First-principles data

Calculations on Sc$_{8}$P$_{3}$OS$_{3}$ (No. 166) with r²SCAN yield a CIELAB lightness of 62, an a* value of 4, a yellowness (b*) of -1 and a CIELAB chroma C* of 4.

Calculations on La$_{3}$Mg$_{3}$Ir$_{2}$Pd (No. 189) with r²SCAN yield a CIELAB lightness of 78, an a* value of 0.00, a yellowness (b*) of 0.00 and a CIELAB chroma C* of 0.00.

With r²SCAN, we obtain for Zr$_{2}$TiV (No. 225) a CIELAB lightness of 73, an a* value of 4, a yellowness (b*) of -4 and a CIELAB chroma C* of 5.

Calculations on SrPdAuSi$_{2}$ (No. 119) with r²SCAN yield a CIELAB lightness of 76, an a* value of -2, a yellowness (b*) of 14 and a CIELAB chroma C* of 14.

Calculations on 2H-CaGe$_{2}$ with r²SCAN yield a CIELAB lightness of 74, an a* value of 1, a yellowness (b*) of -4 and a CIELAB chroma C* of 4.

With r²SCAN, we obtain for Ag$_{5}$Al$_{6}$ (No. 12) a CIELAB lightness of 91, an a* value of 0.00, a yellowness (b*) of -1 and a CIELAB chroma C* of 1.

With r²SCAN, we obtain for Sc$_{8}$IrPd$_{2}$ (No. 12) a CIELAB lightness of 75, an a* value of -1, a yellowness (b*) of 8 and a CIELAB chroma C* of 8.

Calculations on SrInSn2 (P4/mmm) with r²SCAN yield a CIELAB lightness of 88, an a* value of -3, a yellowness (b*) of 3 and a CIELAB chroma C* of 4.

With r²SCAN, we obtain for Ti$_{3}$Ni$_{2}$Ir$_{2}$ (No. 12) a CIELAB lightness of 81, an a* value of 0.00, a yellowness (b*) of 0.00 and a CIELAB chroma C* of 0.00.

Calculations on La$_{2}$RuZn (No. 11) with r²SCAN yield a CIELAB lightness of 81, an a* value of 1, a yellowness (b*) of -1 and a CIELAB chroma C* of 2.

Calculations on Ag4AuGa4 (I4/mmm) with r²SCAN yield a CIELAB lightness of 91, an a* value of 0.00, a yellowness (b*) of 0.00 and a CIELAB chroma C* of 0.00.

With r²SCAN, we obtain for CsAu3Ga2 (Pnma) a CIELAB lightness of 79, an a* value of -1, a yellowness (b*) of 3 and a CIELAB chroma C* of 3.

Calculations on Hf$_{8}$C$_{4}$N (No. 166) with r²SCAN yield a CIELAB lightness of 74, an a* value of -4, a yellowness (b*) of 9 and a CIELAB chroma C* of 10.

Calculations on La2RhPt (Amm2) with r²SCAN yield a CIELAB lightness of 79, an a* value of -2, a yellowness (b*) of 2 and a CIELAB chroma C* of 3.

With r²SCAN, we obtain for YZrPd2 (Amm2) a CIELAB lightness of 77, an a* value of 0.00, a yellowness (b*) of 7 and a CIELAB chroma C* of 7.

Calculations on ZrPd$_{9}$Sn$_{2}$ (No. 123) with r²SCAN yield a CIELAB lightness of 84, an a* value of -6, a yellowness (b*) of 4 and a CIELAB chroma C* of 7.